First-principles data

crystal; space group; system; method; remark; top zone-centre optical mode [cm⁻¹]
Tl2YBiS4; P2/m; -; PBEsol; without LO-TO splitting; 264
LuAgS2; I41md; -; r2SCAN; without LO-TO splitting; 296
NbCu2; Immm; -; PBEsol; without LO-TO splitting; 232
Fe-Rh-Pt compound Fe2Rh5Pt; I4/mmm, #139; -; PET-OMat-S (machine-learned potential); without LO-TO splitting; 246
barium calcium tin oxide BaCaSn2O6; P4/mmm, #123; -; rigid-ion Morse (force field); without LO-TO splitting; 800
BaNi2Si; P63/mmc; -; PBEsol; without LO-TO splitting; 365
sodium plutonium chloride Na2PuCl6; C2/m, #12; -; PET-OMat-S (machine-learned potential); without LO-TO splitting; 281
barium scandium aluminum oxide Ba3ScAl2O9; P-3m1, #164; -; CHGNet 0.3.0 (machine-learned potential); without LO-TO splitting; 595
Mg-Hf-Au-Ga compound Mg2HfAu2Ga2; R-3m, #166; -; PET-OMat-S (machine-learned potential); without LO-TO splitting; 266
Ag-Cu-Sn compound Ag2CuSn; Fm-3m, #225; -; LDA; without LO-TO splitting; 153
RhPt3; Pm-3m; +1.2% biaxial strain in the (001) plane; PBEsol; without LO-TO splitting; 208
W-Sn compound WSn2; Fddd, #70; -; SevenNet-0 (machine-learned potential); without LO-TO splitting; 193
Hf-Pd compound Hf3Pd5; P4/mmm, #123; -; PET-OMAD-S (machine-learned potential); without LO-TO splitting; 184
sodium beryllium tin phosphide Na2BeSnP2; P3m1, #156; -; SevenNet-l3i5 (machine-learned potential); without LO-TO splitting; 591
CdZn3S3Te; R3m; -; PBEsol; without LO-TO splitting; 291
Mn-Fe-Co compound Mn2Fe5Co; Imm2, #44; -; MACE-MPA-0 (machine-learned potential); without LO-TO splitting; 199
copper rhodium iodide Cu2RhI6; R-3, #148; -; rVV10; without LO-TO splitting; 189
InGa3AsSb3; Amm2; -; MACE-MPA-0 (machine-learned potential); without LO-TO splitting; 217
Fe-Co-Rh compound FeCo2Rh; Pnma, #62; -; PBEsol; without LO-TO splitting; 268
Pt4AgPdGe2; Cm; -; PET-OMAD-S (machine-learned potential); without LO-TO splitting; 235
Ca3BeN2O; P4/mmm; -; MACE-MPA-0 (machine-learned potential); without LO-TO splitting; 1226
YAgCuZn; F-43m; -; PET-OMat-S (machine-learned potential); without LO-TO splitting; 180
niobium silicide Nb7Si; I4/mmm, #139; -; MACE-MPA-0 (machine-learned potential); without LO-TO splitting; 255
Pb7 Se5 Te2; R3m, #160; -; PET-OMAD-S (machine-learned potential); without LO-TO splitting; 164